DFT results

cesium lithium aluminum iodide Cs2LiAlI6 (space group Fm-3m) by r²SCAN+rVV10 → crystallographic density Dx 4.64 g cm⁻³, signed distance to the hull of all other phases (positive above) 68 meV/atom, E_coh 2.84 eV per atom
intermetallic CaZn2 (space group Fd-3m) by r2SCAN → crystallographic density Dx 4.82 g cm⁻³, signed distance to the hull of all other phases (positive above) 42 meV/atom, electronic density of states at the Fermi level N(EF) 0.50 per eV per atom
KNi4S4 (space group I4/m) by r2SCAN → crystallographic density Dx 4.48 g cm⁻³, signed distance to the hull of all other phases (positive above) 61 meV/atom, E_coh 4.07 eV per atom, electronic density of states at the Fermi level N(EF) 0.59 per eV per atom
vacancy-ordered double perovskite rubidium hexachloroplumbate by PBE → crystallographic density Dx 3.33 g cm⁻³, signed distance to the hull of all other phases (positive above) -8 meV/atom, E_coh 2.80 eV per atom
Co6Fe3Ge3O16 (space group P1) by r2SCAN → crystallographic density Dx 5.72 g cm⁻³, E_coh 5.03 eV per atom
K6Po2Te (space group I4/mmm), no spin by r²SCAN+rVV10 → crystallographic density Dx 3.09 g cm⁻³, E_coh 2.55 eV per atom
double perovskite Ba2CdWO6 (space group Fm-3m) by r2SCAN → crystallographic density Dx 7.57 g cm⁻³, signed distance to the hull of all other phases (positive above) -30 meV/atom, E_coh 5.66 eV per atom
intermetallic NbGaAl6 (space group P4/mmm) by r2SCAN → crystallographic density Dx 4.21 g cm⁻³, signed distance to the hull of all other phases (positive above) 134 meV/atom, E_coh 3.96 eV per atom, electronic density of states at the Fermi level N(EF) 0.45 per eV per atom
Y5Co2Te2 (space group Cmcm) by r2SCAN → crystallographic density Dx 5.98 g cm⁻³, signed distance to the hull of all other phases (positive above) -8 meV/atom, E_coh 4.62 eV per atom, electronic density of states at the Fermi level N(EF) 0.66 per eV per atom
copper nickel cobalt oxide CuNiCo3O8 (space group Cm) by r²SCAN+U → crystallographic density Dx 5.57 g cm⁻³, signed distance to the hull of all other phases (positive above) 101 meV/atom
silver gold chloride AgAuCl2 (space group C2/m) by r²SCAN+rVV10 → crystallographic density Dx 6.31 g cm⁻³, signed distance to the hull of all other phases (positive above) 63 meV/atom, E_coh 2.85 eV per atom
intermetallic Li3Pd4Sn11 (space group Amm2) by r2SCAN → crystallographic density Dx 7.72 g cm⁻³, signed distance to the hull of all other phases (positive above) 29 meV/atom, E_coh 3.49 eV per atom, electronic density of states at the Fermi level N(EF) 0.30 per eV per atom
Mn2O(PO4) (space group C2/c) by r²SCAN+U → crystallographic density Dx 3.97 g cm⁻³, signed distance to the hull of all other phases (positive above) 20 meV/atom
rubidium copper manganese chloride Rb2CuMnCl6 (space group P42/mnm) by PBE → crystallographic density Dx 3.16 g cm⁻³, E_coh 3.10 eV per atom
strontium nickel oxide Sr2Ni3O6 (space group R-3c) by r²SCAN+U → crystallographic density Dx 5.50 g cm⁻³, signed distance to the hull of all other phases (positive above) 206 meV/atom
ReI2Cl2 (space group Fdd2) by r²SCAN+rVV10 → crystallographic density Dx 5.73 g cm⁻³, signed distance to the hull of all other phases (positive above) 95 meV/atom, E_coh 3.12 eV per atom